DFT results

Calculations on TlMnNpCl₆ [P-31c] with r²SCAN+U+rVV10 yield an electron effective mass in the ab plane of 47 m_0.
With r2SCAN, we obtain for Ag₆AuIn₂ [C2/m] a closest Ag–Ag contact distance of 2.90 angstrom, a closest Au–In contact distance of 2.90 angstrom and a closest Ag–In contact distance of 2.91 angstrom.
With r2SCAN, we obtain for VWB₃ [Cmcm] a ⟨V_Bader⟩(V) of 8.2 Å3, a ⟨V_Bader⟩(W) of 12.7 Å3 and a ⟨V_Bader⟩(B) of 7.8 Å3.
With r2SCAN, we obtain for CaNi₄Ir [Cmmm] a bulk modulus B of 145 GPa.
With r2SCAN, we obtain for La₅Y₇ [C2/m] a free-carrier plasma frequency of 2.23 eV, a √⟨v_F²⟩ of 2.51 ×10⁵ m/s, a ρ_0λ product of 26.4 ×10⁻¹⁶ Ω m², a minimum unscreened plasma frequency of 2.00 eV, an ω_p,max of 2.60 eV and a ρλ along the most favorable axis of 19.7 ×10⁻¹⁶ Ω m².
Calculations on Sc₈FeBi₂ [Immm] with r2SCAN yield a Sc 3d PDOS at E_F (states/eV/Sc atom) of 0.84, a Fe 3d PDOS at E_F (states/eV/Fe atom) of 0.37, a Bi 6s PDOS at E_F (states/eV/Bi atom) of 0.009 and a Bi 6p PDOS at E_F (states/eV/Bi atom) of 0.097.
With r²SCAN+rVV10, we obtain for Tl₂TeO₂F₄ [C2/m] a volume of 16.3 Å3/atom.
With r²SCAN+rVV10 shifted to the HSE06 gap, we obtain for K₂PbSnSb₂ [P3m1] a n_⊥c (λ = 589 nm) of 3.76 and a n_c(589 nm) of 4.38.
With r2SCAN, we obtain for Mg₅PdIn₆ [Immm] a closest Mg–In contact distance of 2.98 angstrom, a closest Mg–Pd contact distance of 3.04 angstrom and a closest Pd–In contact distance of 3.05 angstrom.
With r2SCAN, we obtain for PdCrO4 [I41md] a closest Cr–O contact distance of 1.90 angstrom and a closest Pd–O contact distance of 1.96 angstrom.
Calculations on SrNi₂Rh [Pmmn] with r2SCAN yield a modulus of the nickel nuclear quadrupole coupling e²Qq/h of 9.00 MHz, a highest ν_NQR(Ni) of 4.56 MHz, a principal EFG component V_zz at the Rh site of -1.47 ×10²¹ V/m² and an asymmetry parameter of the electric field gradient at Rh of 0.87.
Calculations on YbRe2 [P63/mmc] with r2SCAN yield a G of 61.7 GPa, a modulus of elasticity in tension of 168 GPa, a lateral contraction ratio ν of 0.37, a D_calc of 16.7 g/cm^3, a K of 208 GPa and a universal elastic anisotropy (A_U) of 0.32.
Calculations on MgHg₂Br₆ [C2/m] with r²SCAN+rVV10 yield a principal EFG component V_zz at the Mg site of -1.87 ×10²¹ V/m², an asymmetry parameter of the electric field gradient at Mg of 0.07, a modulus of the magnesium nuclear quadrupole coupling e²Qq/h of 9.00 MHz and a highest ν_NQR(Mg) of 2.70 MHz.
Calculations on YRhGa₆ [P4/mmm] with r2SCAN yield an interband imaginary permittivity ε″ at 0.5 eV of 64, an interband imaginary permittivity ε″ at 0.75 eV of 52, an interband imaginary permittivity ε″ at 1 eV of 37, an interband imaginary permittivity ε″ at 1.25 eV of 25, an interband imaginary permittivity ε″ at 1.5 eV of 24 and an interband imaginary permittivity ε″ at 2 eV of 25.
Calculations on CaLaNi₂Si₄ [Amm2] with r2SCAN yield a bulk modulus B of 107 GPa.
Calculations on Cr2Pd9Sn [P4/mmm] with r2SCAN yield a ⟨V_Bader⟩(Cr) of 10.8 Å3, a ⟨V_Bader⟩(Pd) of 16.1 Å3 and a ⟨V_Bader⟩(Sn) of 15.2 Å3.
With r²SCAN+rVV10, we obtain for Rb2ErPuTe4 [P2/m] a volume of 37.3 Å3/atom.
With r2SCAN, we obtain for BaCuSF [P4/nmm] an energy spacing of the two uppermost valence bands of 0.00 eV.
With HSE06, we obtain for Pd2Au8Sn [C2/m] a calculated E_g of 0.00 eV.
With r2SCAN, we obtain for SrZnOSe [Pnma] a calculated E_g of 2.62 eV.
With r2SCAN, we obtain for Ti₅InBi₂ [I4/mcm] a G of 55.7 GPa, a modulus of elasticity in tension of 143 GPa, a lateral contraction ratio ν of 0.29, a D_calc of 8.23 g/cm^3, a K of 110 GPa and a universal elastic anisotropy (A_U) of 0.29.
With r²SCAN+rVV10, we obtain for La₄Zn₃Bi₈ [I-42m] a reflectance at 450 nm of 52 %, a reflectance at 550 nm of 51 %, a reflectance at 633 nm of 52 % and a reflectance at 650 nm of 52 %.
With r²SCAN+rVV10, we obtain for SrLaPd2Sb2 [P-3m1] a Sr 4d PDOS at E_F (states/eV/Sr atom) of 0.13, a La 5d PDOS at E_F (states/eV/La atom) of 0.25, a La 4f PDOS at E_F (states/eV/La atom) of 0.045, a Pd 4d PDOS at E_F (states/eV/Pd atom) of 0.19, a Sb 5s PDOS at E_F (states/eV/Sb atom) of 0.011 and a Sb 5p PDOS at E_F (states/eV/Sb atom) of 0.31.
With r²SCAN+rVV10 shifted to the HSE06 gap, we obtain for Ba₅As₂O₂ [Fmmm] a refractive index along the a axis at 589 nm of 3.01, a refractive index for 589 nm light polarised parallel to the b-axis of 2.98 and a n_c(589 nm) of 2.66.